{"compound": "CH3Cl", "space_group": "P21/c, No. 14", "method": "rev-vdW-DF2", "remark": "doubtful: the cells may differ in a second way, such as a distortion that only some of them made, so their differences needn't come from the stated change", "lowest optical-branch frequency at the BZ center (negative for an imaginary mode) [cm^-1]": -81.86}
{"compound": "Ag4 C1 O6 Si1", "space_group": "Pm, No. 6", "method": "r2SCAN", "V/N [Å³/atom]": 12.5}
{"compound": "tolbachite (CuCl2)", "space_group": "C2/m, No. 12", "method": "LDA", "formation energy from the elements [eV per atom]": -0.73, "measured": "formation enthalpy = -0.7604 eV/atom (298 K)"}
{"compound": "Al8 Co1 Ni2", "space_group": "P-1, No. 2", "system": "cell parameters taken from CoNi2Sn8", "method": "HSE06", "calculated Eg [eV]": 0.00}